Computed values

We ran GGA-PBE on Ba4Ti2PtO10 [Cmce] ([010] axis strained uniaxially by +2%) (remark: doubtful) and found that its me* is 1.45 mₑ.

We ran r²SCAN on Al6P2As3Sb [Cm] (remark: doubtful) and found that its me* is 0.32 mₑ.

We ran GGA-PBEsol on calcium sulphate (CaSO4) [F-43m] (under 2 GPa) and found that its me* is 0.71 mₑ.

When ordered Ge0.25Si0.75O2 [C2] ([010] axis strained uniaxially by -0.5%) is calculated with RPBE, the me* is 0.66 mₑ.